- a-InGaZnO4, O atom (bonded to 1 Ga and 2 Zn; 2.92 Å from the defect) at interstitial H (charge -1; as H on metal; nearest metals Zn at 1.7 Å, Zn at 1.7 Å, Ga at 2.8 Å, Zn at 3.4 Å and Ga at 3.5 Å): HSE06 on r2SCAN geometries (remark: such values missed their lab check; a learned potential made the glass; usually not the lowest form at this charge; includes a lasting rearrangement of the glass) ¹⁷O QCC (C_Q) 2.80 MHz